formula; symmetry; system; functional; remark; result
CSe2; R-3c; at 1 GPa; r2SCAN+D3(BJ); -; "onset of strong absorption (10 per μm) 2.461 eV; reflectance at 589 nm 27.92 %; refractive index at 589 nm 3.241; extinction coefficient at 589 nm 0.019; refractive index at 193 nm 1.370; extinction coefficient at 193 nm 0.502"
Be3Hg2Zn3S8; P3m1, No. 156; -; PET-OMat-S (machine-learned potential); -; bulk modulus 69 GPa
Ba6Bi3N2; I4/mmm, No. 139; uniaxial strain ε = -2% along [110]; DFT (PBEsol); -; computed band gap 0.00 eV
LaGa6Al; P4/mmm, No. 123; -; DFT (PBEsol); -; computed band gap 0.00 eV
Sc2AsSb; R-3m; -; SevenNet-l3i5 (machine-learned potential); -; volume 23.0 Å³/atom
Tc3Si2Te6; P-31c; -; MS0; doubtful: a missing or small moment may come from starting with too little spin, or none; density of states within about 0.4 eV of the Fermi level 0.432 states/eV per atom
Mg2YSbO6; R3, No. 146; -; TASK; -; mean electron mass 0.62 m_e
Sc4PtCo2Ga; R-3m, No. 166; -; r2SCAN meta-GGA; -; "transverse speed of sound in a polycrystal 3.057 km/s; elastic Debye temperature 392.7 K"
Ru4NiAl5; C2/m, No. 12; uniaxial strain ε = +1.5% along [010]; HSE06 hybrid DFT; -; computed band gap 0.00 eV
La6Co2Ni; P-31m, No. 162; -; SOGGA; -; energy of formation -0.04 eV/atom
Fe2Pt3Al; Cmmm, No. 65; opposite spins on successive (100) layers; DFT (PBEsol); -; "density 14.69 g/cm³; mean distance to the nearest neighbour 2.632 Å"
PbGeBr4; C2, No. 5; -; r2SCAN+rVV10; -; energy of formation -0.99 eV/atom
ordered La2GeS0.5Se0.5; Imma, No. 74; Imma ordered phase, 62% dissimilar pairs; MACE-MPA-0 (machine-learned potential); -; bulk modulus 61 GPa
Ge5Si10C; P3m1, No. 156; +1% equibiaxial strain in (0001); PET-OMAD-S (machine-learned potential); -; "energy relative to the unstrained cell 2.370 meV/atom; mean in-plane stress, positive in tension 1.886 GPa"
Se2S; P21; at 2 GPa; rev-vdW-DF2; -; mean electron mass 0.28 m_e
Na2Ba2UO2S4; P-1, No. 2; +4.5% biaxial strain in (001), no Poisson relaxation; r2SCAN meta-GGA; -; "mean distance to the nearest neighbour 2.492 Å; shortest distance from Na to its first shell of neighbours 2.619 Å; longest distance from Na to its first shell of neighbours 2.619 Å"